Relaxed structures from a DFT study of a free-standing (201) film of 3 cation layers cut from antipolar orthorhombic (Pbca) ZrO2; indexed on a 10.1 × 5.3 × 5.1 Å cell, bare

They can include metastable forms, forms that only their symmetry keeps from distorting, and reference structures, such as a clean host or a free molecule. Many lattices were held, and may come from another functional. Learned potentials proposed many of the starting structures, and made any amorphous part.

A film (24 O and 12 Zr atoms), relaxed in r2SCAN+rVV10:
36
Lattice="5.2627 0 0 0 14.3113 0 0 0 19.4" pbc="T T F"
O 2.808 12.666 7.007
O 3.871 2.099 7.558
O 3.879 9.239 7.665
O 1.461 8.966 7.819
O 1.317 1.77 7.939
Zr 2.536 10.92 7.889
Zr 2.832 0.112 8.016
Zr 2.546 3.353 8.332
O 1.917 5.414 8.327
O 4.49 6.323 8.365
Zr 2.77 7.418 8.379
O 0.628 11.307 8.448
O 4.672 14.052 8.758
Zr 0.001 9.391 9.146
Zr 5.114 1.773 9.411
O 1.946 13.476 9.547
O 3.499 10.976 9.704
O 4.042 3.776 9.768
O 3.081 1.426 9.853
Zr 0.231 5.539 9.873
O 1.274 3.534 10.031
O 1.268 7.507 9.997
O 3.752 8.138 10.054
Zr 0.104 12.646 10.183
O 0.762 10.553 10.781
O 0.467 0.777 11.017
Zr 2.4 0.278 11.415
Zr 2.758 3.955 11.447
O 4.035 5.79 11.438
Zr 2.541 11.111 11.546
O 3.804 12.916 11.516
Zr 2.663 7.398 11.554
O 1.524 5.575 11.735
O 1.349 12.739 11.94
O 2.717 2.231 12.349
O 2.717 9.221 12.393
